Formula & Space group & Theory & net magnetic moment μ [Bohr magnetons per atom] \\
\hline
Pt$_{7}$Se$_{8}$ & P-3m1, no. 164 & rev-vdW-DF2 & 0.0 \\
CsSrSbO$_{3}$ & P2$_{1}$3, no. 198 & DFT-r2SCAN & 0.0 \\